compound & symmetry & theory & volume [Å³/atom] \\
\hline
Cd2SSe & P4/mmm & PET-OMat-S (machine-learned potential) & 22.3 \\
rhombohedral Sm-Y-Cd-Zn compound Sm2YCdZn4 & No. 166 & PET-OMat-S (machine-learned potential) & 22.4 \\